Computed values

Crystal	System	Method	Remark	Result
CuAu-ordered GaAlN2	-3% uniaxial strain along [001], other dimensions held	revPBE+D3(BJ)	without LO-TO splitting	maximum zone-center phonon frequency (no LO-TO splitting) 724 cm^-1
PtSe2 (platinum diselenide)	free-standing 2D crystal, -0.5% uniaxial strain in its plane, at right angles to a shortest lattice vector	PET-OMAD-S (machine-learned potential)	-	E_strain 0.146 meV atom⁻¹; in-plane uniaxial stress (+ tensile, − compressive) -0.246 N/m